Simulation summary

formula; case; method; remark; energy of the oxygen vacancy filling reaction with half a molecule of N2 (defect charge 0 unfilled and -1 filled, Fermi level at the conduction band minimum, negative if favoured) [eV]; energy of the oxygen vacancy filling reaction with half a molecule of N2 (defect charge +2 unfilled and -1 filled, Fermi level at the conduction band minimum, negative if favoured) [eV]
N_O in low-density a-InGaZnO4 (5.24 g/cm³); on O site, pre-defect bond distances to Zn/In/In = 2.00/2.04/2.05 Å; HSE06 hybrid DFT; "a learned potential made the glass; not checked against measurements, and a related check on crystals missed; one site in one model"; 0.95; 0.69